Q: What does r2SCAN on HSE06 geometries give for Si on B's site next to a vacancy of N in BN (F-43m) (charge -1, spin 1/2, about C1 symmetry, nucleus: B with 3 N at 1.54 to 1.62 Å and 1 Si at 2.00 Å, 2.72 Å from the atom with the most spin)?
A: The quadrupole coupling eQVzz/h of ¹¹B is -2.30 MHz and the net spin on the atom (in its Voronoi cell) is 0.059 electrons.

Q: What does DFT (r2SCAN) give for substitutional As on the Ga site near the interface of Al₂O₃ on cation-terminated In₀.₅Ga₀.₅As(001) (In₀.₅Ga₀.₅As side of interface 1 (upper cation-terminated (001) face, against Al₂O₃), 3.1 Å deep, coordinated by 4 As) (remark: one site in one model; one charge is only metastable; the same calculation in HSE06 missed its lab check)?
A: The transition level above valence band of In0.5Ga0.5As (+2/+1) is -0.02 eV.

Q: What does RPBE//rev-vdW-DF2 give for the BH adsorbate on Rh(100) (remark: the same calculation in rev-vdW-DF2 missed its lab check; some starts fell apart, so it may be short-lived)?
A: The formation energy (against BH3(g) and H2(g)) is -2.07 eV.

Q: What does RPBE//rev-vdW-DF2 give for cyclo[C(CH₃)(SiCl)CHCHCHCH]* + * → cyclo[C(CH₃)(Si)CHCHCHCH]* + Cl* on Si-terminated ZrSi₂(021), Miller indices referred to axes with c < a < b?
A: The activation barrier from the adsorbed reactant is 0.12 eV.

Q: What does hybrid DFT (HSE06) give for substitutional nitrogen (N_O) near the interface in an amorphous Al₂O₃-on-InGaZnO₄ stack, both layers amorphous (at a depth of 2.6 Å in amorphous Al₂O₃ from interface 2, 2-fold coordinated by Al) (remark: one site in one model; one charge is only metastable; this method missed its lab check)?
A: The transition level above valence band of amorphous InGaZnO4 (0/-1) is 2.67 eV, the transition level below conduction band of amorphous InGaZnO4 (0/-1) is -0.04 eV, the transition level above valence band of amorphous Al2O3 (0/-1) is 2.44 eV and the transition level below conduction band of amorphous Al2O3 (0/-1) is 2.99 eV.

Task: estimate the optB88-vdW//rev-vdW-DF2 result for Ru(C6H6)(tmm) adsorbed on Ru(0001) precovered with 3.1 tmm per nm² (1.59 nm² cell, tmm: trimethylenemethane) (remark: the same calculation in rev-vdW-DF2 missed its lab check on clean surfaces; it binds differently on the clean surface).
Answer: change in adsorption energy from the clean surface (positive if weaker) 0.92 eV

Q: What does r2SCAN+rVV10 give for the reaction O-Sb(OEt)2* + Se(SiMe3)2 → O-Sb(OEt)(Se(SiMe3))* + SiMe3(OEt) (ligand swap with a co-reactant; following O-H* + Sb(OEt)3 → O-Sb(OEt)2* + EtOH; the grafted Sb is bonded to one O of the surface) on SiO₂(101) surface (α-cristobalite) bearing 4.9 OH/nm² as single silanols (1.63 nm² surface cell) (remark: not checked against measurements)?
A: The activation barrier (from the adsorbed state) is 0.93 eV, the transition-state energy (relative to the separated reactants) is 0.17 eV and the reverse barrier (from the adsorbed products) is 0.76 eV.

Task: estimate the DD-PBE0 on HSE06 geometries result for the complex formed by a hafnium atom occupying a gallium lattice site and a vacancy on the gallium sublattice in monoclinic gallia (charge 0, spin 1, on the Ga site with 4 O at a mean 1.84 Å and the Ga site with 4 O at a mean 1.84 Å, about C2h symmetry, nucleus: Ga with 4 O at 1.83 to 1.88 Å, 3.28 Å from the atom with the most spin, mean of 4 alike).
Answer: quadrupole coupling eQVzz/h of ⁶⁹Ga 15.3 MHz and net spin on the atom (in its Voronoi cell) -0.001 electrons

Task: estimate the ωB97M-V//r2SCAN+rVV10 result for the reaction Ni* + TMEDA(g) → Ni(TMEDA)* (TMEDA = tetramethylethylenediamine) at a top Ni atom (originally bonded to 5 F) on NiF₂ surface with (110) orientation (1.20 nm² surface cell) (remark: not checked against measurements).
Answer: reaction energy of the ligand's uptake -3.08 eV

Task: estimate the DFT (r2SCAN) result for the complex formed by a germanium atom occupying a zirconium lattice site and a titanium atom occupying a zirconium lattice site in monoclinic zirconium oxide (q = 0).
Answer: Bader charge of Zr (one atom 4.3 Å from the defect's centre) 2.66 e and Bader charge of Zr (one atom 4.9 Å from the defect's centre) 2.67 e

Q: What does DFT (r2SCAN) give for an oxygen vacancy in a stack of (010)-oriented monoclinic ZrO₂ between two TiN(001) electrodes (2.0 Å from the terminating plane of the electrode at interface 1, local bonding 1 Ti + 2 Zr, density per area 9.2×10¹³ cm⁻²) (remark: one site in one model; not checked against measurements)?
A: The scavenging energy to move this site's O into the electrode (negative if favourable) (on an inner site of the electrode's N in its middle plane, which is pushed towards the interface or into it) is 7.60 eV.

Task: estimate the HSE06 (partly with r2SCAN force constants) + T-matrix and Boltzmann transport result for Li on C's site in 3C-SiC (F-43m) (charge +1, 2 unpaired electrons, Li relaxed off the site, like an interstitial beside a vacancy, no free-carrier scattering, 1e20 defects/cm³) (remark: the same calculation in r2SCAN missed its lab check on dopants that give free carriers; leaves out scattering by the defect's spin or reorientation; from a small supercell, whose images affect the defect strongly; rough, as a distortion around the defect is nearly unstable).
Answer: mean phonon-defect scattering rate from the mass change alone (2 THz) 0.0021 ns⁻¹, mean phonon-defect scattering rate from the mass change alone (3 THz) 0.011 ns⁻¹, mean phonon-defect scattering rate from the mass change alone (4 THz) 0.035 ns⁻¹, mean phonon-defect scattering rate from the mass change alone (6 THz) 0.19 ns⁻¹, mean phonon-defect scattering rate from the mass change alone (8 THz) 0.78 ns⁻¹ and mean phonon-defect scattering rate from the mass change alone (12 THz) 1.5 ns⁻¹

Q: What does ωB97X-D3(BJ) give for the transition state of the gas-phase oxidative addition Rh(acac) + HBr → RhH(acac)Br (triplet path; acac: acetylacetonate)?
A: The Br-H distance (breaking bond) is 1.44 Å, the Br-H Mayer bond order (breaking bond) is 0.91, the Rh-Br distance (forming bond) is 2.70 Å, the Rh-Br Mayer bond order (forming bond) is 0.35, the Rh-H distance (forming bond) is 2.39 Å and the Rh-H Mayer bond order (forming bond) is 0.04.

Task: estimate the hybrid DFT (HSE06) result for interstitial O near the interface of amorphous La2O3 on amorphous SiO2 (4.8 Å into the amorphous SiO2 from interface 2, bonded to 1 O + 1 Si at charge 0, bonded to 2 Si at charge -2) (remark: one site in one model).
Answer: net spin moment (charge state 0) 0.00 μB, length of the O atom's shortest bond, to O (charge state 0) 1.435 Å and intrinsic atomic orbital (IAO) charge of the O atom (charge state 0) -0.47 e

Task: estimate the LAK ΔSCF on r2SCAN geometries result for an In atom (with a share of the trapped electrons; neighbours O at 2.04, 2.09 and 2.11 Å; nearest metal In at 2.88 Å; 1.65 Å from the defect) at an O vacancy (charge 0; the missing O was bonded to 3 In; nearest metals In at 1.6 Å, In at 1.7 Å, In at 2.0 Å and In at 3.8 Å) in amorphous ternary oxide containing indium and zinc in a mole ratio of 5 to 1 (remark: not checked against measurements; a learned potential made the glass).
Answer: core-level In 3d binding-energy shift (relative to its element's mean in the defect-free film) -0.12 eV

Task: estimate the LAK on r2SCAN geometries result for an O atom (bonded to 2 Ga and 2 Zn at 1.86 to 2.29 Å) in amorphous In-Ga-Zn oxide (In:Ga:Zn = 1:4:1) (defect-free, quenched sample 6) (remark: such values missed their lab check; a learned potential made the glass; the sign means little, as η is near 1).
Answer: quadrupole coupling C_Q of ¹⁷O -3.12 MHz